First-principles data

* silicon, S at a substitutional site (S_{Si}), N↑ − N↓ equivalent to 0 μB at q = +2 and 1 μB at q = +1: HSE (remark: such values missed their lab check) emission width at 0 K (electron capture at charge +2) 0.08 eV, emission width at 0 K (hole capture at charge +1) 0.08 eV